Calculated properties

Formula & Symmetry & System & Method & Result \\
\hline
LaNiCuSi$_2$ & I$\bar{4}$m2, #119 & in the ZrNiCuSi$_2$ lattice & TM & DOS within ~0.2 eV of E$_F$ 0.578 states/eV per atom \\
HfNbO4 & I-4m2 & at 16 GPa & GGA-PBEsol & DOS within ~0.2 eV of E$_F$ 0.517 states/eV per atom; isotropically averaged Drude plasma energy 3.284 eV; intraband plasma energy for polarisation parallel to the basal plane 3.717 eV; Drude ħω_p (c-axis component) 2.174 eV; ρ × λ (directional average) 15.10 10⁻¹⁶ Ω m²; ρλ perpendicular to the c-axis 13.37 10⁻¹⁶ Ω m² \\
Ba$_4$C$_3$F & Pm$\bar{3}$m, #221 & - & r²SCAN & DOS within ~0.2 eV of E$_F$ 1.421 states/eV per atom \\
MoTiAl$_2$ & P4/mmm, #123 & - & r²SCAN & DOS within ~0.2 eV of E$_F$ 0.575 states/eV per atom; average v$_F$ 4.113 10⁵ m/s \\
BaCu$_2$Ga & R$\bar{3}$m, #166 & - & MS-B86bl & DOS within ~0.2 eV of E$_F$ 0.496 states/eV per atom; average v$_F$ 5.867 10⁵ m/s \\
MgSnTe$_2$ & R$\bar{3}$m, #166 & under an applied pressure of 2 GPa & WC & DOS within ~0.2 eV of E$_F$ 0.029 states/eV per atom \\
CaNiCN & P4/nmm & - & GGA-PBEsol & DOS within ~0.2 eV of E$_F$ 0.327 states/eV per atom; Voigt–Reuss–Hill shear modulus 82.27 GPa; polycrystalline Young's modulus (Hill) 210.4 GPa; C$_{11}$ 237.3 GPa; C$_{12}$ 156.2 GPa; C$_{13}$ 78.42 GPa \\
W2Cr3Fe & Amm2 & - & r²SCAN & DOS within ~0.2 eV of E$_F$ 0.716 states/eV per atom; near-E$_F$ spin polarization 28.72 %; maximum site-projected spin moment 2.396 μB \\
La$_2$AlGe & Amm2, #38 & - & MS0 & DOS within ~0.2 eV of E$_F$ 0.873 states/eV per atom; average v$_F$ 2.615 10⁵ m/s \\
Cu$_3$In$_3$NbTa & P4mm, tetragonal & - & HSE & DOS within ~0.2 eV of E$_F$ 0.375 states/eV per atom \\
LaTiSiGe$_2$ & I$\bar{4}$m2, #119 & in the LaTiAlGe$_2$ lattice & r²SCAN & DOS within ~0.2 eV of E$_F$ 0.924 states/eV per atom; isotropically averaged Drude plasma energy 2.902 eV; intraband plasma energy for polarisation parallel to the basal plane 2.694 eV; Drude ħω_p (c-axis component) 3.280 eV; ρ × λ (directional average) 15.61 10⁻¹⁶ Ω m²; ρλ perpendicular to the c-axis 17.81 10⁻¹⁶ Ω m² \\
Hf$_2$SnAs$_3$ & P$\bar{4}$m2, #115 & - & DFT-LDA & DOS within ~0.2 eV of E$_F$ 0.317 states/eV per atom \\
WC-type ZrS & P-6m2 & +2% biaxial strain in the (10-10) plane & DFT-LDA & DOS within ~0.2 eV of E$_F$ 0.119 states/eV per atom; E$_{strain}$ 11.89 meV atom⁻¹; mean in-plane stress σ$_∥$ (positive = tensile) 5.702 GPa \\
Ni2Si & Pmmn & on the lattice of Ni2Ge & HISS & DOS within ~0.2 eV of E$_F$ 0.203 states/eV per atom \\
VW & P2$_1$/m, #11 & - & HSE & DOS within ~0.2 eV of E$_F$ 0.681 states/eV per atom; average v$_F$ 5.450 10⁵ m/s; ΔE relative to Cmmm 1.54 meV atom⁻¹ \\
MgSc$_2$In & Fm$\bar{3}$m, #225 & - & MS-PBEl & DOS within ~0.2 eV of E$_F$ 0.825 states/eV per atom; average v$_F$ 2.637 10⁵ m/s \\
Ir$_5$Ni & P4/mmm, #123 & -2% equibiaxial strain in (110) & GGA-PBEsol & DOS within ~0.2 eV of E$_F$ 0.994 states/eV per atom; E$_{strain}$ 21.57 meV atom⁻¹; mean in-plane stress σ$_∥$ (positive = tensile) -13.44 GPa \\
Hf$_2$ZrRh & P4/mmm, #123 & - & HSE & DOS within ~0.2 eV of E$_F$ 0.641 states/eV per atom \\
Y$_2$CoPtC & P4/mmm, #123 & - & rSCAN & DOS within ~0.2 eV of E$_F$ 0.434 states/eV per atom \\
Zr2V3Cr & R-3m & - & DFT-LDA & DOS within ~0.2 eV of E$_F$ 1.413 states/eV per atom \\
TiPd$_3$ & I4/mmm, #139 & - & GGA-PBEsol & DOS within ~0.2 eV of E$_F$ 0.541 states/eV per atom; average v$_F$ 3.458 10⁵ m/s; isotropically averaged Drude plasma energy 3.901 eV; intraband plasma energy for polarisation parallel to the basal plane 3.655 eV; Drude ħω_p (c-axis component) 4.352 eV; ρ × λ (directional average) 14.81 10⁻¹⁶ Ω m² \\
AlLaZnIn$_2$ & I$\bar{4}$m2, #119 & in the MgLaZnIn$_2$ lattice & r²SCAN+SOC & DOS within ~0.2 eV of E$_F$ 0.441 states/eV per atom \\
ZrTaP & P$\bar{6}$2m, #189 & - & GGA-PBEsol & DOS within ~0.2 eV of E$_F$ 0.846 states/eV per atom; Voigt–Reuss–Hill shear modulus 99.86 GPa; polycrystalline Young's modulus (Hill) 255.8 GPa; C$_{11}$ 310.4 GPa; C$_{12}$ 149.2 GPa; C$_{13}$ 132.0 GPa \\
LaNiAl4Ge2 & R-3m & +1% biaxial strain in the (0001) plane & r²SCAN & DOS within ~0.2 eV of E$_F$ 0.206 states/eV per atom; E$_{strain}$ 2.329 meV atom⁻¹; mean in-plane stress σ$_∥$ (positive = tensile) 1.903 GPa \\